{"formula": "gaseous CH3CHF2", "case": "name: 1,1-difluoroethane", "xc": "binary-encounter-Bethe (BEB) theory on Hartree-Fock orbitals with an ωB97M-V threshold", "remark": "not checked against measurements", "total electron-impact ionization cross section at 200 eV [Å²]": 5.69, "total electron-impact ionization cross section at 500 eV [Å²]": 3.63, "total electron-impact ionization cross section at 1000 eV [Å²]": 2.28}
{"formula": "dissociation of adsorbed HN(CH₃)₂ into N(CH₃)₂* and H* on Si-terminated t-MoSi₂(112) (tetragonal)", "xc": "harmonic transition-state theory on RPBE//rev-vdW-DF2", "log10 of the forward rate constant in s⁻¹ (200 °C)": 4.0, "log10 of the forward rate constant in s⁻¹ (300 °C)": 5.6, "log10 of the forward rate constant in s⁻¹ (400 °C)": 6.7, "log10 of the backward rate constant in s⁻¹ (300 °C, per site at unit coverages)": -0.3, "log10 of the reaction probability per collision from the gas (300 °C)": -6.2}
{"formula": "Si", "case": "substitutional boron paired with substitutional platinum, charge 0, spin 1/2, about C3v symmetry, nucleus: Pt with 1 B at 2.16 Å and 3 Si at 2.38 Å, part of the defect, 2.16 Å from the atom with the most spin", "xc": "PBEsol on HSE06 geometries", "net spin on the atom (in its Voronoi cell) [electrons]": 0.112}
{"formula": "the aqueous equilibrium [TeOF5]⁻ + HF ⇌ [TeF6(OH)]⁻", "xc": "LC-ωPBE-D3(BJ)/SMD//B3LYP-D4 with no outer waters", "remark": "not checked against measurements, and ωB97M-V/SMD's mean absolute error on binding constants is 8.1 log units", "log10 of the equilibrium constant at 25 °C": -11.2}
{"formula": "clean (0001) facet of Co", "case": "reaction [C6H5N]H* + Ru(EtCp)2 → [C6H5N]Ru(EtCp)* + EtCpH (Ru(EtCp)2 = bis(ethylcyclopentadienyl)ruthenium) at a full inhibitor layer of aniline (bound by aniline → C6H6N* + ½ H2; 2.0 per nm²), A = 1.47 nm², P = 10 Pa", "xc": "transition-state theory on optB88-vdW//r2SCAN+rVV10", "remark": "not checked against measurements; with estimated vibrations", "log10 of the net rate per site in s⁻¹, ignoring competing reactions (150 °C)": -15.3, "log10 of the net rate per site in s⁻¹, ignoring competing reactions (250 °C)": -12.4, "log10 of the net rate per site in s⁻¹, ignoring competing reactions (350 °C)": -10.6}
{"formula": "a-TiO₂ slab with 4.1 surface OH per nm²", "case": "reaction [C6H5N]H* + Ru(EtCp)2 → [C6H5N]Ru(EtCp)* + EtCpH (Ru(EtCp)2 = bis(ethylcyclopentadienyl)ruthenium) at a full inhibitor layer of aniline (bound by aniline + OH* → C6H6N* + H2O; 2.7 per nm²), less one molecule per cell,, 1.46 nm² surface unit cell", "xc": "HSE06-D3(BJ)//r2SCAN+rVV10", "remark": "not checked against measurements; one patch of a glass that a learned potential made; the separated products may be too high", "reaction energy (from the separated reactants to the separated products) [eV]": 1.03}
{"formula": "gaseous ReBr3", "case": "name: rhenium tribromide", "xc": "PBE0-D3(BJ)//ωB97X-D3(BJ)", "electronic energy of the triplet relative to the quintet [eV]": 0.45}
{"formula": "rs-MgO (16-f.u. supercell, 4 Mg replaced with Be)", "case": "+2% equibiaxial strain in the (001) film plane, single quasirandom cell in space group P1, a ≤ b in the pseudocubic frame", "xc": "LDA", "remark": "the same calculation in PBEsol on the r2SCAN+rVV10 structure missed its lab check", "optical permittivity along a": 3.16, "optical permittivity along b": 3.17, "optical permittivity along c": 3.12}
{"formula": "theta-TaN", "sg": "P-6m2", "case": "nitrogen-site chlorine", "xc": "GGA-PBEsol", "remark": "not checked against measurements", "relaxation volume [Å³]": 8.2, "slope of the formation energy with tensile biaxial strain in the (001) plane [meV/%]": -285, "slope of the formation energy with tensile strain under uniaxial stress along [100] [meV/%]": -101}
{"formula": "first transition state in the aqueous oxidation of the Si-Ge bond of Si(GeH3)(OH)2-GeH3 (a cluster model of SiGe) by HOCl", "case": "3 further explicit waters, etchant at 1 mol/L, multistep oxidation; at this point: Si-O forms and H transfer", "xc": "B3LYP-D4/C-PCM", "Si-Ge distance (bond to the leaving group) [Å]": 2.408, "magnitude of the imaginary frequency [cm-1]": 350, "Si-O distance (forming bond) [Å]": 2.208, "angle between the forming bond and the bond to the leaving group [degrees]": 81}
{"formula": "gas-phase reaction Sn(tBu)(NMe2)3 + H2O → Sn(NMe2)3(OH) + isobutane", "xc": "ωB97M-V//PBE0-D3(BJ)", "remark": "not checked against measurements", "reaction enthalpy at 298 K [kJ/mol]": -49.6, "Gibbs energy of reaction at 298 K and 1 bar [kJ/mol]": -61, "Gibbs energy of reaction at 500 K and 1 bar [kJ/mol]": -69, "Gibbs energy of reaction at 700 K and 1 bar [kJ/mol]": -77}
{"formula": "amorphous oxide of In and Ga in the atomic ratio 1:1", "case": "Ga atom (bonded to 4 O; 3.77 Å from the defect) at an O vacancy (charge +2; the missing O was bonded to 3 In; nearest metals In at 1.9 Å, In at 2.3 Å, In at 2.4 Å, In at 3.1 Å and Ga at 3.2 Å)", "xc": "LAK on r2SCAN geometries", "remark": "such values missed their lab check; a learned potential made the glass; the sign means little, as η is near 1", "quadrupole coupling C_Q of ⁷¹Ga [MHz]": 8.8}
{"formula": "β-Si₃N₄", "sg": "P6₃/m", "case": "nitrogen-site phosphorus, charge +1, spin 1/2, on the N site with 3 Si at a mean 1.73 Å, about C3h symmetry, nucleus: Si with 4 N at 1.73 to 1.76 Å, 3.38 Å from the atom with the most spin, mean of 6 alike", "xc": "PBEsol on HSE06 geometries", "remark": "this charge is never the stable one; the isotropic part lacks core polarization", "isotropic ²⁹Si hyperfine coupling a [MHz]": 2.77, "axial ²⁹Si hyperfine coupling b (A∥ = a + 2b) [MHz]": -0.52}
{"formula": "InGaZnO₄ in a low-density amorphous state at 5.53 g/cm³", "case": "In atom (bonded to 6 O; to 5 O without the defect; 2.75 Å from the defect) at interstitial H (charge -1; as a hydroxyl; nearest metals Zn at 2.4 Å, Ga at 2.4 Å, Ga at 2.5 Å, Ga at 2.6 Å and In at 2.7 Å)", "xc": "r²SCAN", "remark": "such values missed their lab check, which had only other elements; a learned potential made the glass; metals trap two of the electrons, and in HSE06 such forms are almost never as stable as charge +1; includes a lasting rearrangement of the glass", "quadrupole coupling C_Q of ¹¹⁵In [MHz]": -212, "field-gradient asymmetry η": 0.86}
{"formula": "BN", "sg": "F-43m", "case": "boron-site copper, most favourable atomic arrangement for each defect charge", "xc": "HSE", "remark": "not checked against measurements", "lowest principal value of the elastic dipole (positive if it expands the crystal) (charge 0) [eV]": 17.8, "middle principal value of the elastic dipole (positive if it expands the crystal) (charge 0) [eV]": 18.7, "highest principal value of the elastic dipole (positive if it expands the crystal) (charge 0) [eV]": 29.4}
{"formula": "amorphous Al₂O₃ surface with OH at an areal density of 7.2 nm⁻²", "case": "C atom (bonded to O and 3 C) of intact adsorbed tBuOH, areal coverage of 0.90 per square nanometer", "xc": "r2SCAN ΔSCF on r2SCAN+rVV10 geometries", "remark": "one small patch, and a learned potential made the glass; the surface is metastable, as it has a lower form", "core-level C 1s binding energy (from the vacuum level of the adsorbate-free surface, calibrated to one measured line) [eV]": 292.83}
{"formula": "decomposition of surface-bound CHCCHCCH to surface-bound CHCCHCC and hydrogen adatom on Ru(0001)", "xc": "harmonic transition-state theory on RPBE//rev-vdW-DF2", "log10 of the forward rate constant in s⁻¹ (200 °C)": 4.9, "log10 of the forward rate constant in s⁻¹ (300 °C)": 6.4, "log10 of the forward rate constant in s⁻¹ (400 °C)": 7.4, "log10 of the backward rate constant in s⁻¹ (300 °C, per site at unit coverages)": 6.5}
{"formula": "orthorhombic (Pca2_1) Hf₀.₅Zr₀.₅O₂(001) ferroelectric capacitor with Mo(110) electrodes at zero bias", "case": "film: ordered alloy of 8 cation planes, electrodes: bcc Mo strained to the film, interfaces: abrupt, single domain, P reference: cubic fluorite, added O at top interface: 1/2 per outermost cation, P direction: toward top interface", "xc": "PBEsol on r2SCAN+rVV10 geometries", "remark": "not checked against measurements; includes any change in the interface's reconstruction", "energy change from the stoichiometric interface (relative to O2 at 0 K, uncorrected) [eV per O added]": -4.21}
{"formula": "F_O in amorphous In-Ga-Zn-O (In:Ga:Zn = 3:1:1)", "case": "O site originally coordinated by three In at 2.03, 2.06 and 2.09 Å, Fermi level at the CBM, relative to ½F₂ and ½O₂", "xc": "DD-PBE0", "remark": "a learned potential made the glass; not checked against measurements; one site in one model; includes a lasting rearrangement of the glass", "formation energy (charge -1) [eV]": 0.60}
{"formula": "zinc blende AlN with Be on 4.17% of the cation sites and Hf on 4.17% of the cation sites", "case": "stress-free, one quasi-random Al44Be2Hf2N48 cell", "xc": "r2SCAN+rVV10", "effective coordination number of N": 4.0, "mean bond length of N [Å]": 1.894}
{"formula": "gas-phase dissociative ionization e⁻ + BH(NHMe)2 → B(NHMe)2⁺ + H + 2 e⁻", "xc": "r2SCAN-D4//ωB97X-D3(BJ)", "remark": "not checked against measurements", "thermochemical threshold energy at 0 K [eV]": 9.87}
{"formula": "the gas-phase dissociative electron attachment e⁻ + IrCp(NCMe) → Ir(NCMe)⁻ (as loosely held pieces) + Cp", "case": "NCMe: acetonitrile", "xc": "B2GP-PLYP-D3(BJ)//ωB97X-D3(BJ)", "remark": "not checked against measurements", "thermochemical threshold energy at 0 K [eV]": 2.91}
{"formula": "Hf-doped SnO₂ (P42/mnm, 6.25% of Sn sites substituted, 1.7×10²¹ cm⁻³)", "case": "periodic dopants in the neutral charge state, lattice vectors of the r2SCAN-relaxed undoped host, spin-orbit effects omitted", "xc": "LAK on r2SCAN geometries", "remark": "not checked against measurements", "number of free carriers per dopant in the host's bands": 0.00}
{"formula": "amorphous In-Ga-Zn-O (In:Ga:Zn = 2:3:1)", "case": "Zn atom (bonded to 4 O; 2.28 Å from the defect) at interstitial H (charge -1; as H on metal; nearest metals Zn at 1.6 Å, Ga at 1.9 Å, Zn at 2.3 Å, Ga at 2.8 Å and Ga at 3.0 Å)", "xc": "r²SCAN", "remark": "not checked against measurements; a learned potential made the glass; usually not the lowest form at this charge; without the cell's charged background, about 0.2 eV higher per unit of positive charge; with the core hole its sign may differ", "initial-state Zn 1s binding-energy shift (relative to its element's mean in the defect-free film) [eV]": -0.09, "initial-state Zn 1s binding-energy shift (relative to the same atom without the defect) [eV]": -0.03}